Calculated properties

Crystal & Symmetry & Case & Method & Result \\
\hline
trigonal Ta4Hf8C7N4 & P3m1 & - & DFT (r2SCAN) & elastic shear modulus 176 GPa; elastic modulus 434 GPa \\
orthorhombic CoTaB2 & Cmcm & - & DFT (r2SCAN) & net magnetization 0.0 Bohr magnetons per atom \\
rhombohedral PtRh3Mn4 & R-3m & - & DFT (r2SCAN) & maximum atomic magnetic moment μ_max 3.95 μ_B; magnetization 0.00 T; absolute value of the spin polarization at EF 0.00 %; energy of the lowest non-ferromagnetic order relative to the ferromagnetic state -27 meV per magnetic atom \\
In2W2O5 & P21 & - & DFT (r2SCAN) & theoretical density 8.31 g/cm³; decomposition energy (negative if stable) 74 meV/atom; atomization energy per atom 5.56 eV atom⁻¹; N(EF) 0.19 per eV per atom \\
tetragonal IrRuO5 & P4/nmm & - & r²SCAN+rVV10 & ΔHf -0.7 eV atom⁻¹ \\
cubic LiCs7Ge8 & Pa-3 & - & DFT (r2SCAN) & net magnetization 0.0 Bohr magnetons per atom \\
CsLi3TiS4 & R3m & - & HSEsol & calculated band gap with SOC 4.00 eV; decomposition energy (negative if stable) 46 meV/atom \\
monoclinic GaV8C4 & C2/m & (001) face & DFT (r2SCAN) & E_vac − EF 4.1 eV \\